GeSb2Se2Te2 (R3m) was studied in rev-vdW-DF2, where its unit cell dimension a equals 4.169 Å and its cell length c equals 38.61 Å. A neutral La monovacancy in cubic lanthanum dihydride (supercell of 48 atoms, under hydrogen-rich conditions) was studied in DFT (r2SCAN), where its defect formation energy equals 1.25 eV.